DFT results

Task: estimate the diffusion Monte Carlo on cohesion (with LDA's fixed nodes, against r2SCAN) result for anti-bixbyite beryllium phosphide.
Answer: DMC correction to E_coh -0.31 eV atom⁻¹

Q: What does diffusion Monte Carlo on cohesion (with LDA's fixed nodes, against r2SCAN) give for LiBe4P3 in R-3m, No. 166?
A: The DMC correction to E_coh is -0.24 eV atom⁻¹.

Task: estimate the diffusion Monte Carlo on cohesion (with LDA's fixed nodes, against r2SCAN) result for orthorhombic dicalcium silicide.
Answer: DMC correction to E_coh -0.25 eV atom⁻¹

Task: estimate the diffusion Monte Carlo on cohesion (with LDA's fixed nodes, against r2SCAN) result for Cs8TeSe3 in I4/mmm, No. 139.
Answer: DMC correction to E_coh 0.13 eV atom⁻¹

Task: estimate the diffusion Monte Carlo on cohesion (with LDA's fixed nodes, against r2SCAN+rVV10) result for Ca2SCl2 in R-3m, No. 166.
Answer: DMC correction to E_coh -0.14 eV atom⁻¹

Q: What does diffusion Monte Carlo on cohesion (with LDA's fixed nodes, against r2SCAN) give for hexaiododisilane (SiI3) in R-3, No. 148?
A: The DMC correction to E_coh is 0.04 eV atom⁻¹.

Q: What does diffusion Monte Carlo on cohesion (with LDA's fixed nodes, against r2SCAN) give for Cs4(OCN)Cl3 in I4mm?
A: The DMC correction to E_coh is 0.06 eV atom⁻¹.

Task: estimate the diffusion Monte Carlo on cohesion (with LDA's fixed nodes, against r2SCAN) result for potassium metasilicate (K2SiO3) in Cmcm, No. 63.
Answer: DMC correction to E_coh -0.01 eV atom⁻¹

Q: What does diffusion Monte Carlo on cohesion (with LDA's fixed nodes, against r2SCAN) give for cesium cyanide (CsCN) in R3m, No. 160?
A: The DMC correction to E_coh is 0.04 eV atom⁻¹.

Q: What does diffusion Monte Carlo on cohesion (with LDA's fixed nodes, against r2SCAN) give for calcium nitride (Ca3N2) in R-3c, No. 167?
A: The DMC correction to E_coh is -0.21 eV atom⁻¹.

Task: estimate the diffusion Monte Carlo on cohesion (with LDA's fixed nodes, against r2SCAN) result for Ba2PI in R-3m, No. 166.
Answer: DMC correction to E_coh -0.01 eV atom⁻¹

Task: estimate the diffusion Monte Carlo on cohesion (with LDA's fixed nodes, against r2SCAN) result for Cs2C2 in P-62m.
Answer: DMC correction to E_coh 0.07 eV atom⁻¹

Task: estimate the diffusion Monte Carlo on cohesion (with LDA's fixed nodes, against r2SCAN) result for Sr3Al2O6 in I4/mmm.
Answer: DMC correction to E_coh -0.02 eV atom⁻¹

Q: What does diffusion Monte Carlo on cohesion (with LDA's fixed nodes, against r2SCAN+rVV10) give for 3C-SiC in F-43m?
A: The DMC correction to E_coh is -0.12 eV atom⁻¹.

Q: What does diffusion Monte Carlo on cohesion (with LDA's fixed nodes, against r2SCAN) give for aluminum orthoborate (AlBO3) in P21/c, No. 14?
A: The DMC correction to E_coh is -0.01 eV atom⁻¹.

Task: estimate the diffusion Monte Carlo on cohesion (with LDA's fixed nodes, against r2SCAN+rVV10) result for ZrP2S6 in C2/m, No. 12.
Answer: DMC correction to E_coh -0.20 eV atom⁻¹

Q: What does diffusion Monte Carlo on cohesion (with LDA's fixed nodes, against r2SCAN) give for Cs4(CN)Cl3 in Aem2, No. 39?
A: The DMC correction to E_coh is 0.10 eV atom⁻¹.

Q: What does diffusion Monte Carlo on cohesion (with LDA's fixed nodes, against r2SCAN) give for Mg4(CN2)N2 in Pnma, No. 62?
A: The DMC correction to E_coh is -0.08 eV atom⁻¹.

Q: What does diffusion Monte Carlo on cohesion (with LDA's fixed nodes, against r2SCAN) give for CaCl2F8 in C2/m?
A: The DMC correction to E_coh is -0.32 eV atom⁻¹.

Q: What does diffusion Monte Carlo on cohesion (with LDA's fixed nodes, against r2SCAN) give for Be4SiC3 in I-4m2, No. 119?
A: The DMC correction to E_coh is -0.20 eV atom⁻¹.

Task: estimate the diffusion Monte Carlo on cohesion (with LDA's fixed nodes, against r2SCAN) result for cristobalite-type boron arsenate.
Answer: DMC correction to E_coh 0.07 eV atom⁻¹

Task: estimate the diffusion Monte Carlo on cohesion (with LDA's fixed nodes, against r2SCAN) result for Be3ScN3 in P63/mmc, No. 194.
Answer: DMC correction to E_coh -0.19 eV atom⁻¹

Q: What does diffusion Monte Carlo on cohesion (with LDA's fixed nodes, against r2SCAN) give for 2H-aluminum nitride?
A: The DMC correction to E_coh is -0.01 eV atom⁻¹.

Task: estimate the diffusion Monte Carlo on cohesion (with LDA's fixed nodes, against r2SCAN) result for CaBe2N2 in I4/mcm, No. 140.
Answer: DMC correction to E_coh -0.23 eV atom⁻¹

Q: What does diffusion Monte Carlo on cohesion (with LDA's fixed nodes, against r2SCAN) give for Be2TeSe in I-42d?
A: The DMC correction to E_coh is -0.09 eV atom⁻¹.

Task: estimate the diffusion Monte Carlo on cohesion (with LDA's fixed nodes, against r2SCAN) result for Cs4SiBr3 in P-42m, No. 111.
Answer: DMC correction to E_coh 0.07 eV atom⁻¹

Q: What does diffusion Monte Carlo on cohesion (with LDA's fixed nodes, against r2SCAN) give for calcium telluride (CaTe) in P63/mmc, No. 194?
A: The DMC correction to E_coh is 0.02 eV atom⁻¹.

Task: estimate the diffusion Monte Carlo on cohesion (with LDA's fixed nodes, against r2SCAN+rVV10) result for boron monoxide (BO) in Pnnm, No. 58.
Answer: DMC correction to E_coh -0.16 eV atom⁻¹

Q: What does diffusion Monte Carlo on cohesion (with LDA's fixed nodes, against r2SCAN+rVV10) give for strontium iodide (SrI2) in P-3m1, No. 164?
A: The DMC correction to E_coh is -0.09 eV atom⁻¹.

Task: estimate the diffusion Monte Carlo on cohesion (with LDA's fixed nodes, against r2SCAN+rVV10) result for Mg4Se3S in R3m.
Answer: DMC correction to E_coh -0.14 eV atom⁻¹

Q: What does diffusion Monte Carlo on cohesion (with LDA's fixed nodes, against r2SCAN+rVV10) give for B6O in R-3m?
A: The DMC correction to E_coh is -0.27 eV atom⁻¹.

Q: What does diffusion Monte Carlo on cohesion (with LDA's fixed nodes, against r2SCAN) give for Cs9(CN)2I7 in Immm, No. 71?
A: The DMC correction to E_coh is 0.17 eV atom⁻¹.